First-principles data

According to PBE, Ag2Al3(001) in C2/m, no. 12 (slab thickness = 15.0 Å) has a surface formation energy of 0.9 J/m^2. At the rev-vdW-DF2 level, a sheet of NiIBr in R3m (2 layers) shows a net magnetization of 0.7 Bohr magnetons per atom. According to PBEsol, TiNbO4(100) in Cmmm, no. 65 (slab thickness = 9.9 Å) (remark: doubtful: it includes the strain energy of another functional's geometry) has a surface formation energy of 1.0 J/m^2. At the PBE level, Al3PAs2(11-20) in P3m1, no. 156 (slab thickness = 6.0 Å) shows a surface formation energy of 0.8 J/m^2.